## Ta2Nb6Mo intermetallic in P-1
r²SCAN results
ε″ (interband, 3 eV): 18
ε″ (interband, 5 eV): 21

## SrCaAl intermetallic in Cmcm
r²SCAN results
ε″ (interband, 3 eV): 3.8
ε″ (interband, 5 eV): 3.4

## NiPdPtAl intermetallic in Pmmm
r²SCAN results
ε″ (interband, 0.5 eV): 35
ε″ (interband, 0.75 eV): 38
ε″ (interband, 1 eV): 39
ε″ (interband, 1.25 eV): 35
ε″ (interband, 1.5 eV): 34
ε″ (interband, 2 eV): 31

## titanium palladium nitride (Ti6PdN) in P-1
r²SCAN results
ε″ (interband, 3 eV): 15
ε″ (interband, 5 eV): 7.7

## PdCu4Ag in Cmmm
r²SCAN results
ε″ (interband, 0.5 eV): 64
ε″ (interband, 0.75 eV): 46
ε″ (interband, 1 eV): 23
ε″ (interband, 1.25 eV): 13
ε″ (interband, 1.5 eV): 12
ε″ (interband, 2 eV): 12

## Ag3Sc3TiTe8 in R-3m
r2SCAN+rVV10 results
ε″ (interband, 3 eV): 12
ε″ (interband, 5 eV): 6.2

## CaHf3N4 in P63/mmc
r²SCAN results
ε″ (interband, 0.5 eV): 13
ε″ (interband, 0.75 eV): 4.1
ε″ (interband, 1 eV): 26
ε″ (interband, 1.25 eV): 17
ε″ (interband, 1.5 eV): 13
ε″ (interband, 2 eV): 2.8

## Ba3Mg9Ag2 intermetallic in Immm
r²SCAN results
ε″ (interband, 0.5 eV): 94
ε″ (interband, 0.75 eV): 70
ε″ (interband, 1 eV): 35
ε″ (interband, 1.25 eV): 24
ε″ (interband, 1.5 eV): 17
ε″ (interband, 2 eV): 9.7